Simulation summary

Within HSE06, Hg2ZnS3 (space group Cmc21) is found to have a lattice parameter a of 12.19 Å, a unit cell dimension b of 7.044 Å, a cell parameter along the c axis of 6.637 Å, a density ρ of 6.559 g/cm³, a mean distance to the closest neighbouring atom of 2.421 Å and a closest atom–atom distance of 2.351 Å. Within r2SCAN, the point defect W_Mo in Chevrel-phase Mo6BiSe8 (1 out of 12) (remark: doubtful: the cells may differ in a second way, such as a distortion that only some of them made, so their differences needn't come from the stated change) is found to have a lattice parameter a of 9.668 Å, a cell parameter along the c axis of 11.83 Å and a relative change in volume per atom of 0.955 %. Within r2SCAN, Cl substituting for Br in Ca4N2BrI (space group R-3m) (1 in 4) is found to have a lattice parameter a of 3.750 Å, a cell parameter along the c axis of 42.15 Å, an average distance from the dopant site to its 6 nearest neighbors of 3.045 Å and a relative change in volume per atom of -0.778 %. The point defect Ir_Ta (13-fold site) in Ta2Se (space group P4/nmm) (1 out of 16) was studied in r²SCAN+D3(BJ), where its lattice parameter a equals 3.352 Å, its cell parameter along the c axis equals 10.07 Å, its average distance from the dopant site to its 13 nearest neighbors equals 2.975 Å and its relative change in volume per atom equals 0.949 %. Zn substituting for V in tetragonal LaVO4 (space group I41/amd) (1 in 6) was studied in r2SCAN, where its lattice parameter a equals 7.481 Å, its cell parameter along the c axis equals 6.559 Å, its average distance from the dopant site to its 4 nearest neighbors equals 1.828 Å and its relative change in volume per atom equals 0.598 %. Within r2SCAN, the point defect Sn_Sb in Hf5Ga2Sb (space group Fmmm) (1 out of 4) is found to have a lattice parameter a of 10.13 Å, a unit cell dimension b of 10.14 Å, a cell parameter along the c axis of 12.46 Å, an average distance from the dopant site to its 10 nearest neighbors of 3.008 Å and a relative change in volume per atom of 0.232 %. Ta6GeSe11 (space group P31m) (middle pair) was studied in r²SCAN+D3(BJ), where its lattice parameter a equals 5.955 Å, its cell parameter along the c axis equals 25.27 Å and its d_min(Ge–Ge) equals 3.438 Å. Within PBEsol, a slab model of the (100) surface of Ti2Nb3Ru5 (t_film ≈ 13 Å, surface ∥ parent {211}_cubic) is found to have a lattice parameter a of 4.316 Å, a unit cell dimension b of 5.351 Å, a mean distance to the closest neighbouring atom of 2.578 Å and a z_max − z_min of the atomic positions of 11.39 Å. The point defect Sb_Se in Sn2PtSe6 (space group P-31m) (1 out of 18) was studied in r²SCAN+rVV10, where its lattice parameter a equals 6.610 Å, its cell parameter along the c axis equals 5.901 Å, its average distance from the dopant site to its 3 nearest neighbors equals 2.825 Å and its relative change in volume per atom equals -1.784 %. The point defect Cl_Te (next to 2 Sb and 1 Sc) in ScSbSe2Te (space group P1) (1 out of 6) was studied in r²SCAN+D3(BJ), where its lattice parameter a equals 3.920 Å, its unit cell dimension b equals 7.217 Å, its cell parameter along the c axis equals 10.17 Å, its average distance from the dopant site to its 3 nearest neighbors equals 2.888 Å and its relative change in volume per atom equals -0.937 %. Within r2SCAN, the point defect Ti_Nb in a sheet of NbAsSe5 (1 out of 4) is found to have a lattice parameter a of 3.612 Å, a unit cell dimension b of 10.98 Å, a z_max − z_min of the atomic positions of 7.511 Å, an average distance from the dopant site to its 8 nearest neighbors of 2.670 Å and a relative variation of the area per atom of -0.021 %. MnCu2Ni (space group P4/mmm) was studied in PBEsol, where its lattice parameter a equals 3.565 Å, its cell parameter along the c axis equals 3.645 Å, its density ρ equals 8.626 g/cm³, its mean distance to the closest neighbouring atom equals 2.521 Å and its average distance d_avg from Cu to the 12 nearest atoms equals 2.540 Å.